At the rev-vdW-DF2 level, the neutral S vacancy (site 10 of 10) in monoclinic Hf2S10TiZr2 in Cm (30-atom supercell, elemental reference states) (remark: doubtful) shows a ΔEf of 3.5 eV. At the GFN1-xTB (tight binding) level, AlGa3PAs2Sb in P1 shows a Voigt–Reuss–Hill shear modulus of 28.85 GPa, a Hill-averaged Young's modulus of 74.89 GPa, an ω_max(Γ) of the simulation cell of 372.1 1/cm, a mixing energy relative to Ga4PAs2Sb and Al4PAs2Sb in the I-4 structure of -26.56 meV atom⁻¹, a ν (Hill average) of 0.298 and a hardness (Vickers, empirical estimate) of 4.356 GPa. According to DFT-r2SCAN, tetragonal O5Sc4 (001) in I4/m (8.6 Å thick film) has an average DOS within approximately ±0.2 eV of the Fermi level of 0.335 states/eV per atom. According to DFT-PBEsol, Sn replacing Ga (next to 8 Ga and 4 Hf) in tetragonal Ga6HfZr in P4/mmm (1/24 substitution) has an average DOS within approximately ±0.4 eV of the Fermi level of 0.435 states/eV per atom. At the DFT (LDA) level, orthorhombic CaPb2Te3 (010) in Immm (6.4 Å thick film) (remark: doubtful: it includes the strain energy of another functional's geometry) shows an E_surf of 0.3 J m-2. At the SevenNet-0 (machine-learned potential) level, Zn replacing In (site 6 of 6) in monoclinic In3P2Sb in Cm (1/18 substitution) shows a substitution energy of -0.3 eV. According to DFT-r2SCAN, rhombohedral Al6AuGe4La2 (10-11) in R-3m (3.7 Å thick film) has an average nearest-neighbor distance of 2.573 angstrom, a geometric slab thickness excluding atomic radii of 5.071 angstrom and a minimum atomic pair distance r_min of 2.417 angstrom. At the DFT-HSE06 level, a neutral O vacancy (next to 2 Hf and 1 Nb) in HfNbO4 in P-421m (24-atom cell) (remark: doubtful: the run may have ended in a false, metastable or unconverged electronic or spin state) shows an average DOS within approximately ±0.4 eV of the Fermi level of 0.268 states/eV per atom. At the BEEF-vdW level, a neutral C interstitial defect in monoclinic La2SiZn in P21/m (32 atoms per supercell) shows an average DOS within approximately ±0.4 eV of the Fermi level of 0.957 states/eV per atom. At the OFR2 level, neutral Sn on the Sc site in trigonal Cu4Sc3Sn2 in P31m (27 atoms per supercell) shows an average DOS within approximately ±0.4 eV of the Fermi level of 0.530 states/eV per atom. According to DFT-PBEsol, tetragonal O4UY in I41/amd has a maximum site-projected spin moment of 0.890 μ_B. At the DFT-HSE06 level, tetragonal Mo4Si3W (101) in I4/mcm (6.6 Å thick film) shows an average DOS within approximately ±0.2 eV of the Fermi level of 0.543 states/eV per atom.